{"formula": "Si: the Si(001) surface with 1 C and 2 H added, and 2 Si removed, structure 63a100", "xc": "PBEsol", "E − E_initial [eV]": -1.09}